Simulation summary

A Nb–Mg defect pair (Nb_Hf–Mg_Hf) in monoclinic hafnium(IV) oxide [P21/c, monoclinic] (minimum-energy configuration at every charge state) was studied in r²SCAN (remark: the supercell may bias an open shell's anisotropy; not checked against measurements), where its slope of the formation energy with tensile biaxial strain in the (001) plane (charge -2, Fermi level at the valence band top) equals -14 meV/% and its slope of the formation energy with tensile strain under uniaxial stress along [100] (charge -2, Fermi level at the valence band top) equals -80 meV/%.
N on O's site next to Zn on Ga's site in beta-Ga2O3 [C2/m] (in its lowest form at each charge) was studied in HSE06 (remark: the pair may not be bound; the supercell may bias an open shell's anisotropy; not checked against measurements), where its slope of the formation energy with tensile biaxial strain in the (001) plane (charge -1, Fermi level at the valence band top) equals -133 meV/% and its slope of the formation energy with tensile strain under uniaxial stress along [100] (charge -1, Fermi level at the valence band top) equals -28 meV/%.